Calculated properties

trigonal potassium bismuth iridium oxide KBiIrO6 (P312, trigonal) | DFT (r2SCAN) (remark: the magnetic order is undecided) | net magnetic moment: 0.00 μB/atom